{"formula": "MnSiN2", "sg": "R-3m", "xc": "vdW-DF-C09", "remark": "not the ground state", "N(E) within ~0.4 eV of E_F [states/eV per atom]": 0.462, "maximum site-projected spin moment [μ_B]": 2.527}
{"formula": "TiAu4", "sg": "Pnma", "xc": "r²SCAN+SOC", "N(E) within ~0.4 eV of E_F [states/eV per atom]": 0.420}